{"formula": "substrate-free HfO2 film with a thickness of 6 cation layers, cut parallel to the (111) plane of the polar Pca21 crystal", "case": "polar c axis, 1×2 cell, 2 OH⁻ on the P+ face, 2 H⁺ on the P− face and 1 Si_Hf per 90 Å², Si in the P− surface cation layer", "xc": "r2SCAN+rVV10", "remark": "not checked against measurements", "average bond-vector change from doping in cation layer 1, counting from the positively polarized face [Å]": 0.00, "average bond-vector change from doping in cation layer 2, counting from the positively polarized face [Å]": 0.00, "average bond-vector change from doping in cation layer 3, counting from the positively polarized face [Å]": 0.01, "average bond-vector change from doping in cation layer 4, counting from the positively polarized face [Å]": 0.02, "average bond-vector change from doping in cation layer 5, counting from the positively polarized face [Å]": 0.10, "average bond-vector change from doping in cation layer 6, counting from the positively polarized face [Å]": 0.29}
{"formula": "lutetium-doped HfO2, antipolar orthorhombic phase (Pbca), 6.25% of cation sites doped, 1.56% of oxygen sites vacant as compensation", "case": "epitaxial constraint: polar phase (111), biaxial strain -2%, orientation of lowest energy for this phase, 1 SQS, Hf30Lu2O63", "xc": "HSE06 on r2SCAN+rVV10 geometries", "remark": "not checked against measurements", "calculated E_g (counting any defect levels) [eV]": 4.90}